SCAN+rVV10 gives a neutral C vacancy (site 6 of 7) in Sn2Si6C7Ge [R3m] (48-atom cell, from the pure elements) (remark: doubtful: it includes the strain energy of another functional's geometry) a formation energy of 3.69 eV.

r2SCAN meta-GGA gives Y2MnSnO6 [R3, No. 146] a highest spin moment of any atom of 4.315 μB.

r2SCAN meta-GGA gives Sb substituting for Al in NiAl2O4 [I41/amd] (1 in 8) an average DOS within approximately ±0.4 eV of the Fermi level of 0.163 states/eV per atom, a spin polarization P close to the Fermi level of -86.78 %, a total spin magnetic moment of the cell of 6.039 μB and a highest spin moment of any atom of 1.406 μB.

DFT (PBEsol) gives Sc2TiZn6 (10-10) [P6/mmm, No. 191] (6.4 Å film) an E_surf of 1.67 J/m².

DFT-LDA gives Cu5Si10Ge2P13 [Cm, No. 8] (close pair) a calculated largest energy gap near the Fermi level of 0.296 eV and a calculated E_gap (HOMO-LUMO) of 0.296 eV.

DFT (PBEsol) predicts that Sc3RhAl3Si2 (10-10) [P-62m, No. 189] (22.8 Å film) has an E_surf of 1.66 J/m².

r2SCAN meta-GGA predicts that Ti3CrRu4 [P4/mmm, No. 123] has a formation enthalpy of -0.58 eV/atom.

PET-OMat-S (machine-learned potential) gives CaPt6B2 [P6/mmm] a formation enthalpy of -0.57 eV/atom.

r2SCAN meta-GGA predicts that Zr2Pd2Cu2GaAl [P-4m2, No. 115] has a formation enthalpy of -0.59 eV/atom.

HSE06 hybrid DFT predicts that Ba4Bi2S [I4/mmm, No. 139] has a calculated electronic band gap of 0.97 eV.

MACE-MPA-0 (machine-learned potential) predicts that HfTi5Co4Li6 [Amm2, No. 38] has a largest normal-mode wavenumber at the simulation cell's Brillouin-zone center of 410.2 1/cm and a mixing enthalpy with respect to P-62m Hf3Co2Li3 and P-62m Ti3Co2Li3 of 3.757 meV per atom.

r2SCAN meta-GGA predicts that RbCrVCl6 (11-20) [P312, No. 149] (6.2 Å film) has a net spin moment of 0.67 μB/atom.